DFT results

When Cl substituting for Ti at the (101) twin boundary in C54 TiSi2 (one solute atom per 0.80 nm², with a the shortest axis and c the longest) is calculated with DFT-r2SCAN (remark: not checked against measurements; the solute relaxes over 1 Å off that site), the lowest segregation energy, referenced to a substitutional site in bulk TiSi2 (negative values favour segregation) is -0.29 eV.